Simulation summary

In2B2AsSb3 [Pmm2] was studied in r2SCAN+D3(BJ)-ATM, where its N(E) within ~0.2 eV of EF equals 0.127 states/eV per atom. Sc2GaAl3N6 [P3m1] was studied in DFT (r2SCAN) (remark: doubtful), where its phonon thermal conductivity along the c-axis at 300 K equals 8.356 W/m·K.